Computed values

Compound; Space group; System; Method; Result
NbTaSi2; Pmm2, No. 25; arsenic substituting for silicon (next to 2 Nb, 6 Si and 4 Ta), 6.25% As-doped; PBEsol; "cell parameter a 3.229 angstrom; lattice constant b 3.943 angstrom; length of lattice vector c 4.935 angstrom; mean dopant–neighbour distance over the 12 closest atoms 2.884 angstrom; relative variation of the volume per atom 0.477 %"
Fe2PtNi9; P-3m1; (0001) surface, 12.4 Å film; PBE; "avg. NN distance rNN 2.501 angstrom; z_max − z_min of the slab's atomic positions 10.32 angstrom; minimum nearest-neighbour distance 2.473 angstrom"